{"formula": "ZrTiS6", "sg": "Pm", "xc": "DD-RSH-CAM with spin-orbit coupling", "calculated Eg^dir − Eg (DD-RSH-CAM) [eV]": 0.02}
{"formula": "ZrHPO4F2", "sg": "P2", "xc": "r²SCAN+rVV10", "average volume per atom [A^3/atom]": 11.4}
{"formula": "In3P2", "sg": "R-3m", "xc": "r²SCAN+rVV10", "E_f [eV per atom]": -0.18}
{"formula": "ScSbSe2", "sg": "Pmc21", "case": "no spin", "xc": "r²SCAN+rVV10", "volumetric mass density [g/cc]": 4.91, "E_coh [eV per atom]": 4.35}
{"formula": "AgO", "sg": "C2/m", "xc": "r2SCAN", "volumetric mass density [g/cc]": 7.72, "E_coh [eV per atom]": 2.99, "density of states at the Fermi energy [per eV per atom]": 0.203, "lab value": "AgO (P21/c): density 7.5 g/cm³ (298 K)"}
{"formula": "IrP2O5", "sg": "P1", "xc": "r²SCAN+rVV10", "volumetric mass density [g/cc]": 5.45, "decomposition energy ΔEd (compound minus competing phases) [meV/atom]": 100, "E_coh [eV per atom]": 5.41, "density of states at the Fermi energy [per eV per atom]": 0.14}
{"formula": "Co2Be", "sg": "Pnma", "case": "(010) surface", "xc": "r2SCAN", "surface energy σ [J/m^2]": 2.30}
{"formula": "ZrTcO4 (zirconium technetium oxide)", "sg": "P2/c", "xc": "r2SCAN", "E_f [eV per atom]": -2.63}
{"formula": "Ge3Si4P2S3", "sg": "C222", "xc": "r²SCAN+rVV10", "average volume per atom [A^3/atom]": 20.9}
{"formula": "Mg7NiMn6O14 (magnesium nickel manganese oxide)", "sg": "R-3", "xc": "r²SCAN+U", "energy gain ΔE of the spin-spiral (SS) state vs. the lowest collinear state [meV per magnetic atom]": 1.1, "modulation period of the spiral spin structure [Å]": 10, "angle away from parallel or antiparallel alignment for the spiral's nearest rotating spins [°]": 86, "spin-spiral twist rate q [° per nm]": 356}
{"formula": "Ti-Nb-Co-Al compound Ti3NbCo8Al4", "sg": "Pm-3m", "xc": "PBEsol", "average volume per atom [A^3/atom]": 12.2}
{"formula": "Fe3Al2Si4", "sg": "Cmcm", "xc": "r2SCAN", "E_f [eV per atom]": -0.25}
{"formula": "Sc2VTe5 (scandium vanadium telluride)", "sg": "P-3m1", "xc": "r²SCAN+rVV10", "E_f [eV per atom]": -1.02}
{"formula": "Ta3Os2C3 (tantalum osmium carbide)", "sg": "I4/mmm", "xc": "r2SCAN", "volumetric mass density [g/cc]": 16.57, "decomposition energy ΔEd (compound minus competing phases) [meV/atom]": 117, "E_coh [eV per atom]": 8.27, "density of states at the Fermi energy [per eV per atom]": 0.38}
{"formula": "CaMn2N2 (calcium manganese nitride)", "sg": "P-3m1", "xc": "HSE06", "calculated band gap [eV]": 1.37}
{"formula": "K2Ni2P3O12", "sg": "P212121", "xc": "r2SCAN", "volumetric mass density [g/cc]": 3.63, "decomposition energy ΔEd (compound minus competing phases) [meV/atom]": 77, "E_coh [eV per atom]": 4.85}
{"formula": "Au3AlO4 (gold aluminum oxide)", "sg": "P-1", "xc": "AFQMC on cohesion (against r²SCAN)", "AFQMC correction to the cohesive energy [eV per atom]": -0.07}
{"formula": "YTa3N6", "sg": "P63/m", "xc": "r2SCAN", "calculated band gap [eV]": 1.35}
{"formula": "ferric oxide", "sg": "C2/m", "xc": "r²SCAN+U", "shear modulus [GPa]": 61, "elastic modulus [GPa]": 162, "lab value": "Fe2O3 (hematite, R-3c): Young's modulus 275 GPa; Fe2O3 (α-alumina structure, R-3c): shear modulus 88.2 GPa (single crystal, 300 K, dislocation shear modulus from single-crystal stiffnesses, not isotropic average)"}
{"formula": "NbMnAs (niobium manganese arsenide)", "sg": "Pnma", "xc": "r2SCAN", "average volume per atom [A^3/atom]": 15.0}
{"formula": "CoSbF6", "sg": "P-1", "xc": "r²SCAN+U+rVV10", "E_f [eV per atom]": -2.38}
{"formula": "sodium antimonate", "sg": "C2/c", "xc": "r2SCAN", "volumetric mass density [g/cc]": 4.65, "decomposition energy ΔEd (compound minus competing phases) [meV/atom]": 48, "E_coh [eV per atom]": 4.17, "lab value": "NaSbO3 (brizziite, R-3): density 4.95 g/cm³ (calculated from X-ray cell)"}
{"formula": "Ba-Al-Sn compound BaAlSn3", "sg": "R-3m", "xc": "r2SCAN", "average volume per atom [A^3/atom]": 33.0}
{"formula": "Mn2Li6ON2S", "sg": "P4bm", "xc": "r2SCAN", "volumetric mass density [g/cc]": 2.87, "decomposition energy ΔEd (compound minus competing phases) [meV/atom]": 91, "E_coh [eV per atom]": 3.69}